Computed values

OH-terminated α-cristobalite SiO₂(101) bearing 4.9 single Si–OH groups per square nanometer, C atom (in C6H18N3Zr; bonded to 3 H and N; one of 6 alike) of the adsorbed product of the step O-H* + Zr(NMe2)4 → O-Zr(NMe2)3* + HNMe2, coverage 0.61 × 10¹⁴ cm⁻²
functional: r2SCAN on r2SCAN+rVV10 geometries
remark: the product may have lower forms
ground-state partial charge on C from Bader analysis: 0.37 e
Bader charge on core-ionised C, counting the hole's positive charge: -0.77 e
core-hole-induced increase in the adsorbate's Bader electron count (overestimates CT): 0.09
initial-state C 1s CLS range over like atoms (max − min): 0.34 eV

Ru(0001), with a quarter layer of O in hcp hollows (2×2), C atom (bonded to 3 H and C) of intact adsorbed Si(nPr)Cl3, coverage 0.99 per nm²
functional: r2SCAN on r2SCAN+rVV10 geometries
remark: at best metastable, as a reacted form is lower
ground-state partial charge on C from Bader analysis: -0.04 e
Bader charge on core-ionised C, counting the hole's positive charge: -1.11 e
core-hole-induced increase in the adsorbate's Bader electron count (overestimates CT): 0.34